the reaction cyclo[C(CH3)(SiI2)CHCHCHCH]* → (MeCp)* + SiI2* on Si-terminated PtSi(011) (axes b < a < c) by harmonic transition-state theory on r²SCAN+rVV10//rev-vdW-DF2 (remark: the same calculation in rev-vdW-DF2 missed its lab check on barriers) → log10 of the forward rate coefficient in s⁻¹ at 200 °C -2.1, log10 of the forward rate coefficient in s⁻¹ at 300 °C 0.7, log10 of the forward rate coefficient in s⁻¹ at 400 °C 2.7, log10(k_rev/s⁻¹) at 300 °C, per site at unit coverages 2.9
surface reaction Al(C2H5)2(acac)(ads) → Al(C2H5)2(ads) + acac(ads) on Al/Rh-terminated RhAl(110), acac: acetylacetonate by harmonic transition-state theory on RPBE//rev-vdW-DF2 (remark: only an estimate, as no saddle converged; the reactant is unbound in this method, so this means little) → log10 of the forward rate coefficient in s⁻¹ at 200 °C 3.0, log10 of the forward rate coefficient in s⁻¹ at 300 °C 5.0, log10 of the forward rate coefficient in s⁻¹ at 400 °C 6.5
HCOOH* → COOH* + H* on Mo(110) precovered with 5.3 Cl/nm², surface cell area 1.12 nm² by harmonic transition-state theory on RPBE//rev-vdW-DF2 (remark: the layer rearranges into a higher form than its reference, and a lower one may exist; the barrier may be too high, as the path starts above the reactants' lowest state) → log10 of the forward rate coefficient in s⁻¹ at 200 °C 12.0, log10 of the forward rate coefficient in s⁻¹ at 300 °C 12.2, log10 of the forward rate coefficient in s⁻¹ at 400 °C 12.4
SiH2OC(CF3)(CHC(CF3)(O))_ad → hfac_ad + SiH2_ad at the ruthenium (0001) surface, hfac: hexafluoroacetylacetonate by harmonic transition-state theory on optB88-vdW//rev-vdW-DF2 (remark: the same calculation in rev-vdW-DF2 missed its lab check on barriers) → log10 of the forward rate coefficient in s⁻¹ at 200 °C 9.3, log10 of the forward rate coefficient in s⁻¹ at 300 °C 10.0, log10 of the forward rate coefficient in s⁻¹ at 400 °C 10.5, log10(k_rev/s⁻¹) at 300 °C, per site at unit coverages 9.3
Ti(NH)F3(a) → TiF3(a) + NH(a), TiN(100), N/Ti termination by harmonic transition-state theory on RPBE//rev-vdW-DF2 → log10 of the forward rate coefficient in s⁻¹ at 200 °C -12.6, log10 of the forward rate coefficient in s⁻¹ at 300 °C -8.0, log10 of the forward rate coefficient in s⁻¹ at 400 °C -4.7, log10(k_rev/s⁻¹) at 300 °C, per site at unit coverages 6.1
reaction Ni(CH3N(CH3)CH2C(CH3)O)(dmap)* → Ni(dmap)* + CH3N(CH3)CH2C(CH3)O* on Al/Ni-terminated NiAl(110), dmap: 1-dimethylamino-2-propoxide by harmonic transition-state theory on RPBE//rev-vdW-DF2 (remark: close to its periodic image, so may depend on the cell's size; no saddle was found on the path) → log10 of the forward rate coefficient in s⁻¹ at 200 °C 10.8, log10 of the forward rate coefficient in s⁻¹ at 300 °C 11.4, log10 of the forward rate coefficient in s⁻¹ at 400 °C 11.8, log10(k_rev/s⁻¹) at 300 °C, per site at unit coverages 7.3
splitting of Al(C2H5)3F* into Al(C2H5)2F* and C2H5* on the RuAl(100) surface with aluminum as the outermost layer by harmonic transition-state theory on r²SCAN+rVV10//rev-vdW-DF2 (remark: the same calculation in rev-vdW-DF2 missed its lab check on barriers; no saddle, as the path falls straight to the products) → log10 of the forward rate coefficient in s⁻¹ at 200 °C 11.3, log10 of the forward rate coefficient in s⁻¹ at 300 °C 11.0, log10 of the forward rate coefficient in s⁻¹ at 400 °C 10.8, log10(k_rev/s⁻¹) at 300 °C, per site at unit coverages 8.0
reaction Ir(EtCp)(chd)* + O* → Ir(chd)* + cyclo[C(CH2CH3)(O)CHCHCHCH]* on Ir(111), chd: 1,3-cyclohexadiene by harmonic transition-state theory on r²SCAN+rVV10//rev-vdW-DF2 (remark: the same calculation in rev-vdW-DF2 missed its lab check on barriers; the path may rise further; only an estimate, as no saddle converged) → log10 of the forward rate coefficient in s⁻¹ per surface site at 200 °C, for unit coverages of the reactants 2.2, log10 of the forward rate coefficient in s⁻¹ per surface site at 300 °C, for unit coverages of the reactants 4.1, log10 of the forward rate coefficient in s⁻¹ per surface site at 400 °C, for unit coverages of the reactants 5.5, log10(k_rev/s⁻¹) at 300 °C, per site at unit coverages -18.3
reaction Al(C2H5)2(dmap)* → Al(C2H5)2* + dmap* on Al-terminated θ-CuAl2(001), dmap: 1-dimethylamino-2-propoxide by harmonic transition-state theory on rev-vdW-DF2 (remark: this method missed its lab check on barriers; the barrier may be too low, as DFT didn't follow the whole path; the barrier may be far too high, as the path may not begin at the reactant's lowest pose; an earlier saddle may be higher) → log10 of the forward rate coefficient in s⁻¹ at 200 °C -1.2, log10 of the forward rate coefficient in s⁻¹ at 300 °C 1.3, log10 of the forward rate coefficient in s⁻¹ at 400 °C 3.0, log10(k_rev/s⁻¹) at 300 °C, per site at unit coverages 2.7, log10 of the probability of reaction per surface impingement from the gas at 300 °C -2.3
the reaction Rh(acac)3* + O* → Rh(CH3C(O)CHC(CH2)O)(acac)2* + OH* on Rh(111), acac: acetylacetonate by harmonic transition-state theory on rev-vdW-DF2 (remark: this method missed its lab check on barriers; the barrier may be too low, as DFT didn't follow the whole path) → log10 of the forward rate coefficient in s⁻¹ per surface site at 200 °C, for unit coverages of the reactants 3.2, log10 of the forward rate coefficient in s⁻¹ per surface site at 300 °C, for unit coverages of the reactants 4.9, log10 of the forward rate coefficient in s⁻¹ per surface site at 400 °C, for unit coverages of the reactants 6.2, log10(k_rev/s⁻¹) at 300 °C, per site at unit coverages -2.8
reaction AlH3(N(CH3)3)* → AlH3* + N(CH3)3* on Al/Sc-terminated Al3Sc(111) precovered with 10.3 Sc per nm², surface cell area 1.16 nm² by harmonic transition-state theory on r²SCAN+rVV10//rev-vdW-DF2 (remark: the same calculation in rev-vdW-DF2 missed its lab check on clean surfaces' barriers; may include the slab's own magnetism; it may split as it lands; may be too fast, as any rise to the separated fragments isn't counted; further bonds break past the saddle) → log10 of the forward rate coefficient in s⁻¹ at 200 °C 8.2, log10 of the forward rate coefficient in s⁻¹ at 300 °C 9.2, log10 of the forward rate coefficient in s⁻¹ at 400 °C 10.0
conversion of Ti(CH3C(CH2)CH3)Br3* to TiBr3* plus CH3C(CH2)CH3* on the Al3Ti(110) slab terminated by aluminum by harmonic transition-state theory on RPBE//rev-vdW-DF2 → log10 of the forward rate coefficient in s⁻¹ at 200 °C 9.2, log10 of the forward rate coefficient in s⁻¹ at 300 °C 9.9, log10 of the forward rate coefficient in s⁻¹ at 400 °C 10.4